Computed values

At the HSE06-D3(BJ)//r2SCAN+rVV10 level, the reaction Hf(OtBu)4 → Hf(OtBu)3* + OtBu* (Hf(OtBu)4 = tetrakis(tert-butoxo)hafnium) on a-Al$_2$O$_3$ (7.2 OH/nm²) (supercell area of 2.22 nm²) (remark: r2SCAN+rVV10 missed its lab check on barriers; includes a surface proton's move; one patch of a glass that a learned potential made; the saddle may be that of another motion; the slab has a lower form) shows an activation energy E$_a$ referenced to the adsorbed state of 0.86 eV. At the rev-vdW-DF2//r2SCAN+rVV10 level, the reaction C2H2(g) → C2H2* (addition to dangling bonds; one C atom bonds to each site) at two neighbouring top atoms (bare C and bare C) on 4H-SiC(000$\bar{1}$), otherwise H-terminated (surface supercell of 0.98 nm²) (remark: r2SCAN+rVV10 missed its lab check on barriers; a spin crossing wasn't calculated; its electronic state is in doubt) shows an E$_a$ (relative to the adsorbed state) of 0.06 eV, a ΔE‡ measured from the infinitely separated reactants of -0.17 eV and a backward reaction barrier of 4.40 eV. According to HSE06-D3(BJ)//r2SCAN+rVV10, the reaction Si-H* + CoCp2 → Si-Co(C5H5)* + CpH (ligand exchange on a hydrogen-ended surface) on Si(100) (2×1) surface with two H per dimer, one on each dimer atom (surface supercell of 1.18 nm²) (remark: not checked against measurements; a spin crossing wasn't calculated; its electronic state is in doubt) has an E$_a$ (relative to the adsorbed state) of 1.04 eV, a ΔE‡ measured from the infinitely separated reactants of 0.44 eV, an activation energy of the reverse reaction starting from an intermediate of 0.23 eV and an overall energy barrier including desorption (largest rise from any state to a later one) of 1.19 eV. According to r2SCAN+rVV10, the ligand transfer F* + SiHCl(CH3)2 → H* + SiFCl(CH3)2, which hands H to a top Ga atom (originally bonded to 3 F and 2 O) on β-Ga$_2$O$_3$(010) slab with a fluorinated surface holding 11.6 F per nm² (cell area 1.37 nm²) (remark: this method missed its lab check on barriers; the surface is metastable, as it has a lower form) has an activation energy E$_a$, referenced to the adsorbed state of 0.52 eV, a relative energy of the transition state, with the separated reactants as zero of -0.53 eV, an energy barrier of the back reaction from the adsorbed products of 0.96 eV and an overall barrier including desorption (largest rise from any state to a later one) of 0.99 eV.